Simulation summary

Formula & Symmetry & System & Theory & Remark & Result \\
\hline
HgAuSc$_4$C$_2$ & P$\bar{6}$m2 & - & PET-OMAD-S (machine-learned potential) & - & modulus of rigidity (Hill average) 37.00 GPa; aggregate Young's modulus Y (VRH) 97.64 GPa; second-order elastic constant C$_{11}$ 152.8 GPa; second-order elastic constant C$_{12}$ 59.36 GPa; second-order elastic constant C$_{13}$ 62.71 GPa; second-order elastic constant C$_{33}$ 137.3 GPa \\
Cd$_7$STe$_6$ & R3m & - & PET-OMAD-S (machine-learned potential) & - & modulus of rigidity (Hill average) 13.95 GPa; aggregate Young's modulus Y (VRH) 37.61 GPa; second-order elastic constant C$_{11}$ 63.14 GPa; second-order elastic constant C$_{12}$ 30.72 GPa; second-order elastic constant C$_{13}$ 28.71 GPa; second-order elastic constant C$_{33}$ 69.60 GPa \\
Ni$_4$PtFe & C2/m & - & EAM (force field) & - & modulus of rigidity (Hill average) 66.98 GPa; aggregate Young's modulus Y (VRH) 179.6 GPa; Poisson's ratio ν$_H$ in the Hill approximation 0.341; longitudinal wave velocity of the polycrystalline aggregate 4.824 km s⁻¹; v$_t$ (polycrystal) 2.372 km s⁻¹; Debye temperature derived from elastic moduli 353.5 K \\
CdLi$_2$SiS$_2$Se$_2$ & Fmm2 & - & PBEsol & - & modulus of rigidity (Hill average) 16.47 GPa; aggregate Young's modulus Y (VRH) 43.62 GPa; Poisson's ratio ν$_H$ in the Hill approximation 0.324; longitudinal wave velocity of the polycrystalline aggregate 4.199 km s⁻¹; v$_t$ (polycrystal) 2.141 km s⁻¹ \\
Ir$_4$Ti$_3$Mg & R$\bar{3}$m & - & SevenNet-0 (machine-learned potential) & doubtful: the cell is unstable against strain in DFT & modulus of rigidity (Hill average) 34.15 GPa; aggregate Young's modulus Y (VRH) 96.00 GPa; second-order elastic constant C$_{11}$ 259.8 GPa; second-order elastic constant C$_{12}$ 166.4 GPa; second-order elastic constant C$_{13}$ 125.8 GPa; second-order elastic constant C$_{33}$ 199.5 GPa \\
Ni$_6$PtPd$_3$ & Cm & Cm configuration, 41% heteroatomic pairs & EAM (force field) & - & modulus of rigidity (Hill average) 48.18 GPa; aggregate Young's modulus Y (VRH) 132.1 GPa; frequency of the highest optical mode at Γ in the computed cell 276.8 cm-1; energy per atom referenced to the Pm-ordered phase with 54% unlike pairs -9.399 meV atom⁻¹; Poisson's ratio ν$_H$ in the Hill approximation 0.371; longitudinal wave velocity of the polycrystalline aggregate 4.521 km s⁻¹ \\
Ca2SeF2 & P-3m1 & on the lattice of Ca2SF2 & LDA & - & modulus of rigidity (Hill average) 46.55 GPa; aggregate Young's modulus Y (VRH) 120.2 GPa; second-order elastic constant C$_{11}$ 140.7 GPa; second-order elastic constant C$_{12}$ 61.40 GPa; second-order elastic constant C$_{13}$ 74.28 GPa \\
In$_7$Ti & Fm$\bar{3}$m & - & SevenNet-l3i5 (machine-learned potential) & - & modulus of rigidity (Hill average) 5.36 GPa; aggregate Young's modulus Y (VRH) 15.48 GPa; second-order elastic constant C$_{11}$ 52.79 GPa; second-order elastic constant C$_{12}$ 44.65 GPa; second-order elastic constant C$_{44}$ 6.44 GPa; Poisson's ratio ν$_H$ in the Hill approximation 0.446 \\
TiTaMo4 & Cmmm & - & PET-OMat-S (machine-learned potential) & - & modulus of rigidity (Hill average) 79.80 GPa; aggregate Young's modulus Y (VRH) 213.1 GPa; Poisson's ratio ν$_H$ in the Hill approximation 0.335; longitudinal wave velocity of the polycrystalline aggregate 5.536 km s⁻¹; v$_t$ (polycrystal) 2.757 km s⁻¹; Debye temperature derived from elastic moduli 364.4 K \\
GaScLa$_2$O$_6$ & C2/m & - & SevenNet-l3i5 (machine-learned potential) & - & modulus of rigidity (Hill average) 65.81 GPa; aggregate Young's modulus Y (VRH) 173.0 GPa; Poisson's ratio ν$_H$ in the Hill approximation 0.315; longitudinal wave velocity of the polycrystalline aggregate 6.207 km s⁻¹; v$_t$ (polycrystal) 3.228 km s⁻¹; Debye temperature derived from elastic moduli 459.2 K \\
VLuN$_2$ & P6$_3$/mmc & in the LuNbN$_2$ lattice & r2SCAN & - & modulus of rigidity (Hill average) 120.8 GPa; aggregate Young's modulus Y (VRH) 288.9 GPa; second-order elastic constant C$_{11}$ 320.9 GPa; second-order elastic constant C$_{12}$ 93.35 GPa; second-order elastic constant C$_{13}$ 38.49 GPa; second-order elastic constant C$_{33}$ 446.6 GPa \\
Ti$_5$AgCo$_4$ & P4/mmm & - & PET-OMat-S (machine-learned potential) & - & modulus of rigidity (Hill average) 39.48 GPa; aggregate Young's modulus Y (VRH) 108.2 GPa; second-order elastic constant C$_{11}$ 177.2 GPa; second-order elastic constant C$_{12}$ 107.3 GPa; second-order elastic constant C$_{13}$ 126.4 GPa; second-order elastic constant C$_{33}$ 174.3 GPa \\
SnLaO$_2$Br & I4mm & - & SevenNet-l3i5+D3(BJ) (machine-learned potential) & - & modulus of rigidity (Hill average) 20.58 GPa; aggregate Young's modulus Y (VRH) 51.18 GPa; second-order elastic constant C$_{11}$ 84.93 GPa; second-order elastic constant C$_{12}$ 48.35 GPa; second-order elastic constant C$_{13}$ 19.55 GPa; second-order elastic constant C$_{33}$ 26.12 GPa \\
Ni$_4$Co$_3$Fe$_3$ & P3m1 & - & MACE-MPA-0 (machine-learned potential) & - & modulus of rigidity (Hill average) 69.86 GPa; aggregate Young's modulus Y (VRH) 185.2 GPa; second-order elastic constant C$_{11}$ 277.1 GPa; second-order elastic constant C$_{12}$ 147.1 GPa; second-order elastic constant C$_{13}$ 98.07 GPa; second-order elastic constant C$_{33}$ 354.8 GPa \\
Al$_2$CrNb$_3$B$_2$ & P3m1 & in the Nb$_3$CrAl$_2$C$_2$ lattice & PET-OMat-S (machine-learned potential) & - & modulus of rigidity (Hill average) 101.7 GPa; aggregate Young's modulus Y (VRH) 255.8 GPa; second-order elastic constant C$_{11}$ 283.4 GPa; second-order elastic constant C$_{12}$ 120.0 GPa; second-order elastic constant C$_{13}$ 122.2 GPa; second-order elastic constant C$_{33}$ 292.0 GPa \\
cubic perovskite sodium metatantalate & - & - & LDA & - & modulus of rigidity (Hill average) 122.3 GPa; aggregate Young's modulus Y (VRH) 309.9 GPa; second-order elastic constant C$_{11}$ 511.0 GPa; second-order elastic constant C$_{12}$ 77.75 GPa; second-order elastic constant C$_{44}$ 81.72 GPa \\
SnZr$_2$ & P6$_3$/mmc & - & SevenNet-0 (machine-learned potential) & - & modulus of rigidity (Hill average) 18.96 GPa; aggregate Young's modulus Y (VRH) 53.68 GPa; second-order elastic constant C$_{11}$ 136.0 GPa; second-order elastic constant C$_{12}$ 110.5 GPa; second-order elastic constant C$_{13}$ 71.17 GPa; second-order elastic constant C$_{33}$ 175.3 GPa \\
Al$_4$Ag$_5$ & P$\bar{1}$ & - & SevenNet-0 (machine-learned potential) & - & modulus of rigidity (Hill average) 13.69 GPa; aggregate Young's modulus Y (VRH) 39.10 GPa; Poisson's ratio ν$_H$ in the Hill approximation 0.428; longitudinal wave velocity of the polycrystalline aggregate 3.938 km s⁻¹; v$_t$ (polycrystal) 1.396 km s⁻¹; Debye temperature derived from elastic moduli 183.7 K \\
GaAg$_2$PdSc$_4$ & R$\bar{3}$m & - & MACE-MPA-0 (machine-learned potential) & - & modulus of rigidity (Hill average) 33.22 GPa; aggregate Young's modulus Y (VRH) 86.56 GPa; second-order elastic constant C$_{11}$ 124.3 GPa; second-order elastic constant C$_{12}$ 52.14 GPa; second-order elastic constant C$_{13}$ 43.30 GPa; second-order elastic constant C$_{33}$ 132.5 GPa \\
AuHg2AlSe4 & I-42m & - & PET-OMat-S (machine-learned potential) & - & modulus of rigidity (Hill average) 16.52 GPa; aggregate Young's modulus Y (VRH) 44.53 GPa; second-order elastic constant C$_{11}$ 62.75 GPa; second-order elastic constant C$_{12}$ 42.14 GPa; second-order elastic constant C$_{13}$ 42.27 GPa; second-order elastic constant C$_{33}$ 60.03 GPa \\
Co3RuPtNi3 & Fmmm & - & MACE-MPA-0 (machine-learned potential) & - & modulus of rigidity (Hill average) 109.2 GPa; aggregate Young's modulus Y (VRH) 279.9 GPa; Poisson's ratio ν$_H$ in the Hill approximation 0.281; longitudinal wave velocity of the polycrystalline aggregate 5.670 km s⁻¹; v$_t$ (polycrystal) 3.127 km s⁻¹; Debye temperature derived from elastic moduli 452.4 K \\
Pt5Ge & C2/m & - & MACE-MPA-0 (machine-learned potential) & - & modulus of rigidity (Hill average) 47.80 GPa; aggregate Young's modulus Y (VRH) 133.6 GPa; Poisson's ratio ν$_H$ in the Hill approximation 0.398; longitudinal wave velocity of the polycrystalline aggregate 3.895 km s⁻¹; v$_t$ (polycrystal) 1.606 km s⁻¹; Debye temperature derived from elastic moduli 216.3 K \\
In$_3$MgRh & Pm$\bar{3}$m & - & PET-OMat-S (machine-learned potential) & - & modulus of rigidity (Hill average) 14.37 GPa; aggregate Young's modulus Y (VRH) 39.50 GPa; second-order elastic constant C$_{11}$ 132.0 GPa; second-order elastic constant C$_{12}$ 12.52 GPa; second-order elastic constant C$_{44}$ 2.18 GPa; Poisson's ratio ν$_H$ in the Hill approximation 0.374 \\
Nb2MnRu3 & P4/mmm & - & PET-OMat-S (machine-learned potential) & not the ground state & modulus of rigidity (Hill average) 75.98 GPa; aggregate Young's modulus Y (VRH) 202.8 GPa; second-order elastic constant C$_{11}$ 297.7 GPa; second-order elastic constant C$_{12}$ 188.3 GPa; second-order elastic constant C$_{13}$ 147.0 GPa; second-order elastic constant C$_{33}$ 280.7 GPa \\
AuSr$_2$O$_2$I & R$\bar{3}$m & - & r2SCAN & - & modulus of rigidity (Hill average) 18.15 GPa; aggregate Young's modulus Y (VRH) 48.46 GPa; second-order elastic constant C$_{11}$ 81.51 GPa; second-order elastic constant C$_{12}$ 40.71 GPa; second-order elastic constant C$_{13}$ 28.67 GPa \\
SnCr$_2$CuO$_6$ & R3 & - & SevenNet-0 (machine-learned potential) & - & modulus of rigidity (Hill average) 52.35 GPa; aggregate Young's modulus Y (VRH) 138.5 GPa; second-order elastic constant C$_{11}$ 232.7 GPa; second-order elastic constant C$_{12}$ 128.8 GPa; second-order elastic constant C$_{13}$ 81.48 GPa; second-order elastic constant C$_{33}$ 161.3 GPa \\
Cr5Ga2C3 & R-3m & - & MACE-MPA-0 (machine-learned potential) & - & modulus of rigidity (Hill average) 86.04 GPa; aggregate Young's modulus Y (VRH) 223.2 GPa; second-order elastic constant C$_{11}$ 313.7 GPa; second-order elastic constant C$_{12}$ 106.2 GPa; second-order elastic constant C$_{13}$ 129.0 GPa; second-order elastic constant C$_{33}$ 292.9 GPa \\
CuSr$_2$LiO$_4$ & P4/mmm & - & SevenNet-l3i5 (machine-learned potential) & - & modulus of rigidity (Hill average) 51.35 GPa; aggregate Young's modulus Y (VRH) 127.2 GPa; second-order elastic constant C$_{11}$ 214.8 GPa; second-order elastic constant C$_{12}$ 31.12 GPa; second-order elastic constant C$_{13}$ 22.86 GPa; second-order elastic constant C$_{33}$ 155.4 GPa \\
Pd4AuNiSn4 & Pm & - & PBEsol & - & modulus of rigidity (Hill average) 34.00 GPa; aggregate Young's modulus Y (VRH) 93.83 GPa; Poisson's ratio ν$_H$ in the Hill approximation 0.380; longitudinal wave velocity of the polycrystalline aggregate 4.090 km s⁻¹; v$_t$ (polycrystal) 1.801 km s⁻¹; Debye temperature derived from elastic moduli 229.6 K \\
Cd6SSeTe4 & P3m1 & - & MACE-MPA-0 (machine-learned potential) & - & modulus of rigidity (Hill average) 12.11 GPa; aggregate Young's modulus Y (VRH) 32.62 GPa; second-order elastic constant C$_{11}$ 52.49 GPa; second-order elastic constant C$_{12}$ 29.83 GPa; second-order elastic constant C$_{13}$ 23.06 GPa; second-order elastic constant C$_{33}$ 63.13 GPa \\
FeYB & P4/nmm & - & LDA & doubtful & modulus of rigidity (Hill average) 47.67 GPa; aggregate Young's modulus Y (VRH) 116.2 GPa; second-order elastic constant C$_{11}$ 157.8 GPa; second-order elastic constant C$_{12}$ 33.50 GPa; second-order elastic constant C$_{13}$ 43.91 GPa; second-order elastic constant C$_{33}$ 83.03 GPa \\
Ni$_2$TiSi$_6$ & Immm & - & MACE-MPA-0 (machine-learned potential) & - & modulus of rigidity (Hill average) 47.23 GPa; aggregate Young's modulus Y (VRH) 125.4 GPa; Poisson's ratio ν$_H$ in the Hill approximation 0.328; longitudinal wave velocity of the polycrystalline aggregate 6.503 km s⁻¹; v$_t$ (polycrystal) 3.291 km s⁻¹; Debye temperature derived from elastic moduli 454.4 K \\